Calculated properties

[SOGGA] tetragonal Mg₂ScSn (P4/mmm) (remark: without LO-TO splitting): ω_max(Γ) = 276 cm⁻¹
[GGA-PBEsol] monoclinic Mg₆SSe₂Te₃ (Pm) (remark: without LO-TO splitting): ω_max(Γ) = 328 cm⁻¹